Simulation summary

CuAu-ordered Ga2AsSb (P-4m2), +3% uniaxial strain along [001] | DFT-PBE (remark: doubtful) | mean ε_trans -0.795 %